Simulation summary

Rb2NdBiS4 [P2/m, monoclinic] was studied in r2SCAN+rVV10, where its VB1–VB2 splitting equals 0.51 eV.